DFT results

Task: estimate the r²SCAN+rVV10 result for Bi3O4Br2 (Cmmm).
Answer: net magnetic moment 0.0 μB/atom

Task: estimate the HSEsol result for Sr2CdP2 (Cmc21).
Answer: net magnetic moment 0.0 μB/atom

Q: What does r²SCAN give for Nb2VAlB8 (P6/mmm)?
A: The net magnetic moment is 0.0 μB/atom.

Task: estimate the r²SCAN result for KPtCu (Cmcm).
Answer: net magnetic moment 0.0 μB/atom

Q: What does r²SCAN give for Ni5Be4P (P4/m)?
A: The net magnetic moment is 0.0 μB/atom.

Task: estimate the r²SCAN result for Gd2CuP2 (P63/mmc).
Answer: net magnetic moment 0.0 μB/atom

Task: estimate the r²SCAN result for Mn2RuAl2 (I4/mmm).
Answer: net magnetic moment 0.0 μB/atom

Q: What does r²SCAN give for CsBi2F7 (R-3m)?
A: The net magnetic moment is 0.0 μB/atom.